Calculated properties

Interstitial Li in IrSi [Pnma] was studied in PBEsol on r²SCAN geometries (remark: not checked against measurements), where its dissolution energy of Li, referenced to bulk Li equals 0.51 eV.
Within RPBE//rev-vdW-DF2, HCl* → Cl* + H* bond scission on Si-terminated TaSi2 (10-12) pre-covered with 5.2 Cl nm⁻² (surface cell area 1.53 nm²) (remark: not checked against measurements) is found to have a reaction energy E_rxn, non-interacting separate adsorbates of -1.18 eV.
Within r2SCAN, Na incorporated on the Ta sublattice in ditantalum carbide [P-3m1, No. 164] (remark: not checked against measurements) is found to have a dissolution energy of Na with elemental bulk Na and Ta as reference states of 4.54 eV.
Within r²SCAN on r²SCAN+rVV10 geometries, a surface O atom (bonded to Ga, and to W of the adsorbate; 0.2 Å below the adsorbate-free surface's top heavy atom; one of 2 alike) beside the adsorbed product of the step O-H* + O-WF5* → (O)2WF4* + HF (earlier: WF6 binds at O-H and loses F as HF) on amorphous InGaZnO4 with 6.9 OH per nm² (coverage 0.86 per nm²) (remark: one small patch, and a learned potential made the glass; the surface is metastable, as it has a lower form; the product may have lower forms) is found to have a ground-state q_Bader(O) of -1.09 e and a q_Bader(O) with the core hole (hole charge included) of -0.68 e.
Within HSE06, Re incorporated on the Zn sublattice in zinc monoxide (charge +2, spin 3/2, about Cs symmetry, nucleus: O with 3 Zn at 2.03 to 2.07 Å and 1 Re at 2.04 Å, 2.04 Å from the atom with the most spin) is found to have an atomic p spin population ρ_p (PAW sphere) of 0.059 electrons.
a symmetric Σ7 (321)[-111] tilt grain boundary in RuAl (CsCl structure) decorated with Cu on Ru sites (solute coverage 1.0 atoms/nm²) was studied in r²SCAN + Landauer transport (remark: this method missed its lab check on pure metals' clean boundaries; may not be converged), where its RA_doped − RA_clean equals -0.15 fΩ m², its Sharvin-corrected specific resistance equals 0.970 fΩ m², its average reflection probability R equals 57.0 % and its ballistic Landauer conductance per unit area equals 0.5878 ×10¹⁵ S/m².
Within r²SCAN-D4//rev-vdW-DF2, Mn(C9H9S)(CO)3(s) (crystal of discrete molecules packed in P21/m, 2 f.u. in the primitive cell) (remark: the same calculation in rev-vdW-DF2 missed its lab check on differences between like compounds) is found to have a static sublimation energy without vibrational contributions of 103.4 kJ mol⁻¹, a ΔH_sub(298 K) of 98.2 kJ mol⁻¹ and a D4 dispersion correction to the static sublimation energy of 60.6 kJ mol⁻¹.
Within harmonic transition-state theory on RPBE//rev-vdW-DF2, HI* dissociation into H* and I* on PF3-covered Mo(110) (PF3 coverage 3.6 nm⁻²) (surface cell area 1.12 nm²) (remark: the saddle is mainly another motion than the bond's breaking) is found to have a log10 of the rate constant of the forward reaction in s⁻¹ at 200 °C of 13.0, a log10 of the rate constant of the forward reaction in s⁻¹ at 300 °C of 13.1, a log10 of the rate constant of the forward reaction in s⁻¹ at 400 °C of 13.1 and a log10 of the reverse reaction rate per site in s⁻¹ at unit coverages and 300 °C of -7.5.